Simulation summary

| Formula | Symmetry | System | Functional | Remark | ω$_{max}$(Γ) [1/cm] |
|---|---|---|---|---|---|
| ordered MgSe$_{0.4}$Te$_{0.6}$ | C2/m | shear strain of +1.12% between the [100] and [010] directions | GGA-PBE | without LO-TO splitting | 221 |